## orthorhombic ZnSiAsP in #24, neutral Vac(Zn) defect, Zn-rich
r2SCAN results
formation energy: 3.00 eV

## tetragonal Pd5AgP(001) surface in #123
RPA, on RPBE's structures results
OH adsorption energy (RPA): 0.42 eV
E_ads(O) from the RPA: 1.46 eV
RPA adsorption energy of O relative to that of OH: 1.04 eV

## tetragonal Tl24PbZn7Cl40(101) surface in #119
r2SCAN results
γ_surf: 0.17 J m-2

## monoclinic CaBiScSe4 in #10
HSE06 results
calculated minimum direct energy gap: 1.65 eV
calculated E_gap with SO coupling: 1.27 eV

## rhombohedral BiInTe2 in #166
r2SCAN+rVV10 results
V/N: 32.8 Å³ per atom

## Hf2PbC in P63/mmc
r2SCAN+rVV10 results
V/N: 17.8 Å³ per atom

## MgZn2Te3 in Cc
r2SCAN results
V/N: 30.3 Å³ per atom

## rhombohedral ZrNbC2 in #166
PBEsol results
net magnetization: 0.00 μB/atom

## tetragonal HfGeO4 (hafnium germanate) in #88
DD-RSH-CAM with spin-orbit coupling results
calculated excess of the smallest direct bandgap over the fundamental bandgap at the DD-RSH-CAM level: 0.03 eV

## tetragonal Hf4NiBi2 in #140
r2SCAN results
E_form: -0.31 eV atom⁻¹

## tetragonal Ca3Ta2O8 in #88, Na(i) defect
the study of a defect (r2SCAN, against HSE06's band edges, with one trapped carrier's self-interaction removed) results
defect formation energy at mid-gap under the most favorable growth conditions: 0.82 eV
formation energy of the interstitial with the Fermi level at midgap, referenced to the pure element: 0.16 eV

## cubic Zr3Ni6Al2 in #229, Co(i) defect
r2SCAN results
Eb of one added Co atom: -0.05 eV
volume change on inserting one Co atom: 11.7 Å^3
change in total magnetic moment of the cell on adding one Co atom: 0.00 μ_B